First-principles data

Compound	Case	Theory	Remark	Thermodynamic charge transition level ε(-1/-2) referenced to the GaAs valence band maximum [eV]	Thermodynamic charge transition level ε(-1/-3) referenced to the GaAs valence band maximum [eV]
As monovacancy near the interface of Al₂O₃-capped, Ga-terminated GaAs(001)	1.7 Å inside GaAs from interface 1, the cation-terminated top GaAs (001) surface capped by Al₂O₃	DFT-r2SCAN	one site in one model; one charge is only metastable; the defect moves or rebonds away from this site; includes a wider rearrangement of the stack; the same calculation in HSE06 missed its lab check	1.60	1.04